Q: What does r²SCAN give for Ca₄TaN₄ [No. 2]?
A: The mean phonon frequency is 308 cm-1, the Debye temperature of the mean phonon frequency is 591 K, the widest phonon gap is 106 cm-1, the zero point energy is 57.3 meV/atom and the isochoric specific heat at 298 K is 0.460 J/(g K).

Q: What does r²SCAN give for Fe2VSi [Fm-3m]?
A: The mean phonon frequency (Fe) is 232 cm-1, the mean phonon frequency (V) is 258 cm-1 and the mean phonon frequency (Si) is 328 cm-1.

Task: estimate the r²SCAN result for YAgS2 [P3m1].
Answer: mean phonon frequency (Ag) 64 cm-1, mean phonon frequency (Y) 139 cm-1 and mean phonon frequency (S) 233 cm-1

Q: What does r2SCAN+rVV10 give for Ba₂S₃ [No. 109]?
A: The mean phonon frequency (Ba) is 87 cm-1 and the mean phonon frequency (S) is 200 cm-1.

Task: estimate the r2SCAN+U+rVV10 result for FeOCl [Pmmn].
Answer: mean phonon frequency (Fe) 234 cm-1, mean phonon frequency (O) 438 cm-1 and mean phonon frequency (Cl) 186 cm-1

Task: estimate the r²SCAN result for YAgW2O8 [P2/c].
Answer: mean phonon frequency (Ag) 96 cm-1, mean phonon frequency (Y) 169 cm-1, mean phonon frequency (W) 191 cm-1 and mean phonon frequency (O) 456 cm-1

Q: What does r2SCAN+rVV10 give for Ca₃SnSe₄ [No. 123]?
A: The mean phonon frequency (Ca) is 173 cm-1, the mean phonon frequency (Sn) is 82 cm-1 and the mean phonon frequency (Se) is 121 cm-1.

Q: What does r2SCAN+rVV10 give for Rb₅CuO₂Te [No. 123]?
A: The mean phonon frequency (Rb) is 74 cm-1, the mean phonon frequency (Cu) is 174 cm-1, the mean phonon frequency (O) is 328 cm-1 and the mean phonon frequency (Te) is 68 cm-1.